DFT results

## α-cristobalite SiO2(101) with 2.4 OSiMe3 and 2.4 OH per nm², reaction O-H* + WF6 → O-WF5* + HF (first ligand exchange), 1.63 nm² cell
HSE06-D3(BJ)//r2SCAN+rVV10 results
lowest unoccupied level of the slab (after the step, with any gaseous product gone, relative to vacuum): -4.44 eV

## Ge(111), with one H on each top Ge atom, etch step (*Ge)GeH(OH)2 + HF(g) → *GeH + GeHF(OH)2(g) (HF breaking the last Ge-Ge back bond), 1.25 nm² cell
r2SCAN+rVV10 results
remark: its k-points omit Γ, so the gap may be too wide
lowest unoccupied level of the slab (after the step, with any gaseous product gone, relative to vacuum): -3.20 eV

## amorphous InGaZnO4 with 6.9 OH per nm², reaction O-ZnMe* + H2O → O-Zn(OH)* + CH4 (co-reactant's ligand exchange; following O-H* + ZnMe2 → O-ZnMe* + CH4; the grafted Zn is bonded to two O of the surface), 1.16 nm² cell
HSE06-D3(BJ)//r2SCAN+rVV10 results
remark: one patch of a glass that a learned potential made
lowest unoccupied level of the slab (after the step, with any gaseous product gone, relative to vacuum): -3.09 eV

## otherwise Cl-covered Si(001)-2×1, reaction F* + H* → HF(g) (recombinative desorption) at the two atoms of one dimer (Ge-F and Ge-H), 2.36 nm² cell
r2SCAN+rVV10 results
remark: its k-points omit Γ, so the gap may be too wide
lowest unoccupied level of the slab (after the step, with any gaseous product gone, relative to vacuum): -4.98 eV